According to r²SCAN+U, BaNi2Sc8O15 (Cmc21) has a mean electron mass of 28.00 electron masses.